- (0001)-oriented β-Si3N4 covered by NH2 and NH species at respective areal densities of 6.0 and 6.0 per nm², etch step (*N)2(*NH)SiBr + HF(g) + H2O(g) → (*N)2SiBrF···*NH2 + H2O(g) (HF adding across the Si-N back bond (to *NH), with H2O as the proton's relay), in-plane cell area of 1.50 nm²: r²SCAN+rVV10 calculated energy gap Eg of the thin slab with its surface states prior to the reaction 3.93 eV
- half-Heusler MgPdSb, cell and coordinates from the r²SCAN meta-GGA: HSE06 resistivity–mean free path product, constant-λ approximation 11.4 ×10⁻¹⁶ Ω m²
- W adatom on free-standing 1L 1H-MoS2 with one top-face S atom exchanged for O: RPBE on r²SCAN+rVV10 geometries (remark: the same calculation in r2SCAN+rVV10 missed its lab check; the atom pulls one of the sheet's from its place) relative energy of the permeation transition state (reference: isolated atom) 0.09 eV, transition-state energy for passing through the sheet, relative to an adatom on the pristine sheet 1.40 eV
- Ar–Mn pair (neutral atoms, isolated), lowest state found, positive when the dipole vector (− to +) points toward Mn: scalar-relativistic r²SCAN electric dipole moment at an internuclear distance of 1.1 Å 1.31 D, electric dipole moment at an internuclear distance of 1.2 Å 1.33 D, electric dipole moment at an internuclear distance of 1.3 Å 1.11 D, electric dipole moment at an internuclear distance of 1.4 Å 0.78 D, electric dipole moment at an internuclear distance of 1.5 Å 0.40 D, electric dipole moment at an internuclear distance of 1.6 Å -3.46 D
- non-crystalline InGaZnO4 carrying 6.9 OH per nm² of surface, O atom (in C6H15O3Si; bonded to C and Si; accepting an H bond from O; one of 2 alike) of the adsorbed product of the step O-H* + Si(OEt)4 → O-Si(OEt)3* + EtOH, surface coverage 0.86 nm⁻²: PBEsol ΔSCF on r²SCAN+rVV10 geometries (remark: its lab check passed, but had no case like this; one small patch, and a learned potential made the glass; the surface is metastable, as it has a lower form; the product may have lower forms) O 1s binding energy (referenced to the vacuum level of the adsorbate-free surface, calibrated to one measured line) 537.18 eV, O 1s chemical shift referenced to the substrate's own O 1s line 2.54 eV
- the gas-phase dissociation SnCl(OMe) → SnCl + OCH3: ωB97M-V//ωB97X-D3(BJ) (remark: not checked against measurements) 0 K bond dissociation energy 3.38 eV
- ruthenium aluminide (501) surface [Pm-3m, No. 221], unreconstructed, vicinal to Al-ended (100), second lowest-energy edge termination in PBEsol at midway chemical potentials, whose least coordinated atom is Al with 8 neighbours, with 0.5 fewer Al atoms per period than the crystal and its terraces would have: RPBE on rescaled PBEsol geometries (remark: not checked against measurements) work function 3.61 eV
- ordered Hf0.5Zr0.5O2 [P-1, No. 2], Br atom occupying an O lattice site (Br_O), ordered alloy, Wyckoff 2i, site environment 1 Hf + 2 Zr + 1 O, d_avg = 2.20 Å, all Δμ = 0 vs. the pure elements: rev-vdW-DF2 with HSE06 band edges (remark: not converged with the cell's size; not checked against measurements) defect formation energy at mid-gap 5.46 eV, stable charge state q at midgap EF 1 e
- bare Si(100), with buckled dimers (p(2×2)), reaction InMe3 → InMe2* + Me* (dissociative adsorption), simulation cell of area 1.18 nm²: rev-vdW-DF2//r²SCAN+rVV10 (remark: not checked against measurements) E(product) − E(separated reactants) -2.89 eV, reaction energy (from the separated reactants to the product, at the best site found) -3.08 eV
- Te–Tl pair (neutral atoms, isolated), zero of energy at infinitely separated atoms, lowest electronic state obtained: scalar-relativistic PBE0 (remark: not checked against measurements) potential energy of interaction with the atoms 0.4 Å apart 9001.5 eV, potential energy of interaction with the atoms 0.45 Å apart 6316.4 eV, potential energy of interaction with the atoms 0.5 Å apart 4591.4 eV, potential energy of interaction with the atoms 0.6 Å apart 2587.7 eV, potential energy of interaction with the atoms 0.7 Å apart 1505.5 eV, potential energy of interaction with the atoms 0.8 Å apart 911.8 eV
- clean Mo(110), C atom (bonded to O and Mo; one of 3 alike) of intact adsorbed Mo(CO)6, surface coverage 0.89 nm⁻²: RPBE ΔSCF on r²SCAN+rVV10 geometries (remark: its lab check passed, but had no case like this; partly dissociated, with a bond stretched by over 18%) C 1s core-level binding energy relative to EF (calibrated against one experimental peak) 285.85 eV
- [BiCl4(H2O)2]⁻ in aqueous solution, octahedral structure, 2S + 1 = 1: B3LYP-D4/C-PCM with no outer waters shortest Bi–Cl bond length 2.634 angstrom, d_max(Bi–Cl) 2.740 angstrom, shortest bismuth–water bond length 2.670 angstrom, greatest bismuth–oxygen bond length to an aqua ligand 2.678 angstrom
- gas-phase reaction B(nPr)3 → B(nPr)2 + nPr: ωB97M-V//PBE0-D3(BJ) (remark: not checked against measurements) bond strength as the dissociation enthalpy at T = 298 K 421.6 kJ mol⁻¹, free energy change ΔG for the reaction at 298 K, 1 bar 361 kJ mol⁻¹, free energy change ΔG for the reaction at 500 K, 1 bar 318 kJ mol⁻¹, free energy change ΔG for the reaction at 700 K, 1 bar 276 kJ mol⁻¹
- beta-Ga2O3 [C2/m], Si on Ga's site, tetrahedral Ga site, charge +1, no free-carrier scattering, 1e20 defects/cm³, averaged over directions: HSE06 (partly with r²SCAN force constants) + T-matrix and Boltzmann transport (remark: the same calculation in r2SCAN missed its lab check on dopants that give free carriers; the defect's scattering is probably a little low; probably a little high, from the phonon mesh) lattice thermal conductivity suppression (1 − κL/κL,0) at 300 K 11 %, extra thermal resistivity at T = 300 K 7.3 m K/kW
- N-decorated O vacancy near the interface of amorphous HfO2 on amorphous InGa3Zn2O8, 1.0 Å from interface 1 on the amorphous HfO2 side: HSE06 (remark: one site in one model; this method missed its lab check) A_iso(14N) of the atom with the highest spin population, q = +2 28.9 MHz
- amorphous phase of In-Ga-Zn-O with 4:1:1 cation stoichiometry, O atom (bonded to 2 In and 1 Ga at 1.83 to 2.17 Å), quenched sample no. 4, free of defects: r²SCAN with semicore states (remark: such values missed their lab check; a learned potential made the glass) C_Q (e²qQ/h) of ¹⁷O 4.78 MHz